Calculated properties

With rev-vdW-DF2, we obtain for CH<sub>3</sub>CH<sub>2</sub>CH<sub>2</sub>CH<sub>2</sub> adsorbed on Al/Cu-terminated η2-CuAl (001) (b < c < a axis convention) a sum of net atomic Bader charges over the adsorbate of -0.74 e, a ΔΦ upon adsorption (1 adsorbate per 1.23 nm²) of -0.04 eV and a wavenumber of the stiffest harmonic adsorbate mode of 3007 cm-1. Calculations on AlH3(N(CH3)3) adsorbed on Ir(111) precovered with 1.9 hfac per nm² (1.61 nm² cell, hfac: hexafluoroacetylacetonate) with rev-vdW-DF2 (remark: it may split as it lands) yield a sum of net atomic Bader charges over the adsorbate of 1.59 e, an adsorption-induced work function change of -1.25 eV and a wavenumber of the stiffest harmonic adsorbate mode of 3058 cm-1. Calculations on adsorbed ZrBr on the Al-terminated ZrAl<sub>3</sub>(110) slab in the D0₂₃ structure with rev-vdW-DF2 yield a sum of net atomic Bader charges over the adsorbate of 0.49 e, a ΔΦ upon adsorption (1 adsorbate per 1.47 nm²) of 0.54 eV and a wavenumber of the stiffest harmonic adsorbate mode of 281 cm-1. Calculations on EtNH2 adsorbed on Si(111), with one H on each top Si atom (associative (non-dissociative) adsorption at 0.87 nm⁻²) with r2SCAN+rVV10 yield an adsorbate charge state from Bader charge analysis (net charge, electron gain negative) of -0.01 e and an adsorbate-induced shift of the vacuum level of 0.30 eV.